First-principles data

bare bixbyite In2O3(111), etch step *InCl2 + HCl(g) → *InCl2-Cl + H (on 1 O) (HCl splitting its H-Cl bond; once the site has reacted with 2 HCl), 1.78 nm² cell; r²SCAN+rVV10 (remark: not checked against measurements; the reference surface relaxed to a lower form); reactant adsorption energy (negative if bound): -0.60 eV